DFT results

transition-state theory on HSE06-D3(BJ)//r2SCAN+rVV10 gives the reaction Si-H* + BCl3 → Si-BCl2* + HCl (ligand exchange on a hydrogen-ended surface) on Si0.5Ge0.5(100)-(2×1), with one H on each dimer atom (1.22 nm² cell) (remark: not checked against measurements; one random arrangement of the alloy) a log10 of the rate of crossing the barrier in s⁻¹ (from the gas at 1 Torr, per free site, 100 °C) of -12.5, a log10 of the rate of crossing the barrier in s⁻¹ (from the gas at 1 Torr, per free site, 200 °C) of -9.4, a log10 of the rate of crossing the barrier in s⁻¹ (from the gas at 1 Torr, per free site, 300 °C) of -7.4, a log10 of the rate of crossing the barrier in s⁻¹ (from the gas at 1 Torr, per free site, 400 °C) of -5.9, a log10 of the rate constant of crossing the barrier in s⁻¹ (from the adsorbed state, 100 °C) of -6.4 and a log10 of the rate constant of crossing the barrier in s⁻¹ (from the adsorbed state, 200 °C) of -2.4.
transition-state theory on r2SCAN+rVV10 gives the reaction Si2H6(g) → Si2H5* + H* (dissociative adsorption) at two neighbouring rebonded atoms at a step's foot (bare Si and bare Si) on clean 2×1-reconstructed Si(001) surface containing rebonded SB steps (4.73 nm² cell) (remark: this method missed its lab check on barriers; the steps were kept buckled, though a level form with spins is lower in some methods) a log10 of the rate of crossing the barrier in s⁻¹ (from the gas at 1 Torr, per free site, 600 °C) of 4.3, a log10 of the rate of crossing the barrier in s⁻¹ (from the gas at 1 Torr, per free site, 800 °C) of 3.9 and a log10 of the rate of crossing the barrier in s⁻¹ (from the gas at 1 Torr, per free site, 1000 °C) of 3.6.
transition-state theory on r2SCAN+rVV10 gives the etch step (*O)Si(CH3)3 + H2O(g) → (*O)Si(CH3)2(OH) + CH4(g) (H2O replacing CH3) on (101) surface of α-cristobalite SiO2 bearing 2.4 trimethylsiloxy and 2.4 OH groups per nm² (1.63 nm² cell) (remark: this method missed its lab check on barriers) a log10 of the rate of crossing the barrier in s⁻¹ (from the gas at 1 Torr, per free site, 250 °C) of -12.4, a log10 of the rate of crossing the barrier in s⁻¹ (from the gas at 1 Torr, per free site, 600 °C) of -6.6, a log10 of the rate constant of crossing the barrier in s⁻¹ (from the adsorbed state, 25 °C) of -24.7, a log10 of the rate constant of crossing the barrier in s⁻¹ (from the adsorbed state, 250 °C) of -8.7 and a log10 of the rate constant of crossing the barrier in s⁻¹ (from the adsorbed state, 600 °C) of -0.2.
transition-state theory on r2SCAN+rVV10 predicts that the etch step *NH + HBr(g) → Br (on 1 Ga) + *NH-H (HBr splitting its H-Br bond; once the site has reacted with 1 HBr) on adsorbate-free GaN(10-10) (0.99 nm² cell) (remark: not checked against measurements) has a log10 of the rate of crossing the barrier in s⁻¹ (from the gas at 1 Torr, per free site, 25 °C) of 4.8, a log10 of the rate of crossing the barrier in s⁻¹ (from the gas at 1 Torr, per free site, 250 °C) of 3.9, a log10 of the rate of crossing the barrier in s⁻¹ (from the gas at 1 Torr, per free site, 600 °C) of 3.6, a log10 of the rate constant of crossing the barrier in s⁻¹ (from the adsorbed state, 25 °C) of 5.9, a log10 of the rate constant of crossing the barrier in s⁻¹ (from the adsorbed state, 250 °C) of 8.5 and a log10 of the rate constant of crossing the barrier in s⁻¹ (from the adsorbed state, 600 °C) of 10.0.
transition-state theory on r2SCAN+rVV10 gives the etch step (*Ge)2GeCl2 + HCl(g) → (*Ge)GeCl3 + *GeH (HCl breaking the Ge-Ge back bond; once the site has reacted with 1 HCl) on Ge(100)-(2×1) surface with every surface dimer terminated by one Cl per atom (1.28 nm² cell) (remark: this method missed its lab check on barriers; includes the strain of a crowded layer) a log10 of the rate of crossing the barrier in s⁻¹ (from the gas at 1 Torr, per free site, 25 °C) of -19.2, a log10 of the rate of crossing the barrier in s⁻¹ (from the gas at 1 Torr, per free site, 250 °C) of -9.7, a log10 of the rate of crossing the barrier in s⁻¹ (from the gas at 1 Torr, per free site, 600 °C) of -4.6, a log10 of the rate constant of crossing the barrier in s⁻¹ (from the adsorbed state, 25 °C) of -13.3 and a log10 of the rate constant of crossing the barrier in s⁻¹ (from the adsorbed state, 250 °C) of -2.8.
transition-state theory on ωB97M-V//r2SCAN+rVV10 gives the ligand transfer F* + TiCl4 → Cl* + TiFCl3, which hands Cl to a top Ga atom (originally bonded to 3 F and 2 O; already with 1 Cl in place of as many F) on fluorinated β-Ga2O3(010) with 11.6 F/nm² (1.37 nm² cell) (remark: r2SCAN+rVV10 missed its lab check on barriers; a higher saddle may lie on the way; a lower path may exist; the surface is metastable, as it has a lower form) a log10 of the rate of crossing the barrier in s⁻¹ (from the gas at 1 Torr, per free site, 350 °C) of 4.0, a log10 of the rate constant of crossing the barrier in s⁻¹ (from the adsorbed state, 150 °C) of 4.4, a log10 of the rate constant of crossing the barrier in s⁻¹ (from the adsorbed state, 250 °C) of 5.8 and a log10 of the rate constant of crossing the barrier in s⁻¹ (from the adsorbed state, 350 °C) of 6.7.
transition-state theory on HSE06-D3(BJ)//r2SCAN+rVV10 predicts that the etch step (*N)2(*NH)Si(OH) + HF(g) → (*N)2SiF(OH)···*NH2 (HF adding across the Si-N back bond (to *NH), with a neighbouring group of the surface as the proton's relay) on β-Si3N4(0001) with 6.0 OH and 6.0 NH per nm² (1.50 nm² cell) (remark: r2SCAN+rVV10 missed its lab check on barriers; the surface is metastable, as it has a lower form) has a log10 of the rate of crossing the barrier in s⁻¹ (from the gas at 1 Torr, per free site, 25 °C) of -10.9, a log10 of the rate of crossing the barrier in s⁻¹ (from the gas at 1 Torr, per free site, 250 °C) of -5.3, a log10 of the rate of crossing the barrier in s⁻¹ (from the gas at 1 Torr, per free site, 600 °C) of -2.3, a log10 of the rate constant of crossing the barrier in s⁻¹ (from the adsorbed state, 25 °C) of -8.5, a log10 of the rate constant of crossing the barrier in s⁻¹ (from the adsorbed state, 250 °C) of 0.5 and a log10 of the rate constant of crossing the barrier in s⁻¹ (from the adsorbed state, 600 °C) of 5.2.
transition-state theory on RPBE//r2SCAN+rVV10 predicts that the etch step (*C)3SiH + H(g) → (*C)2SiH2 + *C• (H• breaking the Si-C back bond, from the Si side) on 4H-SiC(0001) with a monolayer of H (one on each outermost Si atom) (0.98 nm² cell) (remark: r2SCAN+rVV10 missed its lab check on barriers; a lower path may exist; on the hexagonally stacked one of this polytype's two terraces; semilocal DFT tends to lower or remove radicals' barriers) has a log10 of the rate of crossing the barrier in s⁻¹ (from the gas at 1 Torr, per free site, 25 °C) of -6.5, a log10 of the rate of crossing the barrier in s⁻¹ (from the gas at 1 Torr, per free site, 250 °C) of -1.6 and a log10 of the rate of crossing the barrier in s⁻¹ (from the gas at 1 Torr, per free site, 600 °C) of 0.9.